At the r²SCAN+U level, trigonal LiMnFeF6 (#150) shows a Curie temperature of 162 K, a mean field temperature of 258 K and a Curie Weiss temperature of -236 K. In experiments on it, the Curie temperature is 112.7 K (β, ferrimagnet; ordering of 2d sublattice, 1a Fe unsplit to 4.2 K, Mössbauer spectroscopy).
At the r2SCAN meta-GGA level, monoclinic Ag2Au8Bi (#12) shows a volume of 19 Å³/atom.
At the r²SCAN + spin-orbit coupling level, monoclinic Cs3Ta2AsS11 (#14) shows a valence spin splitting of 0.00 meV, a valence spin splitting coefficient α of 0.00 eV Å, a conduction spin splitting of 0.00 meV and a conduction spin splitting coefficient α of 0.00 eV Å.
At the HSE06 hybrid DFT level, InVF6 (R-3) shows a theoretical band gap of 3.7 eV.
According to r2SCAN meta-GGA, orthorhombic AgZn5Al2 (#55) has a width of hyperbolic range of 0.00 eV and a mean interband ε2 from 800 to 2500 nm of 43.
According to r²SCAN+U, triclinic KFeHBP2O9 (#2) has an electrons per atom (filled shells, B 2p) of 1.1, a band centre from the valence band top (filled shells, B 2p) of -6.57 eV, an electrons per atom (filled shells, P 3p) of 1.1, a band centre from the valence band top (filled shells, P 3p) of -5.20 eV, an electrons per atom (filled shells, O 2p) of 5.1 and a band centre from the valence band top (filled shells, O 2p) of -2.93 eV.
According to r2SCAN meta-GGA, trigonal LaInIrO6 (#163) has a bulk modulus of 131 GPa.
At the GW (G₀W₀@r²SCAN) level, half-Heusler HfIrSb (#216) shows a theoretical band gap of 1.5 eV.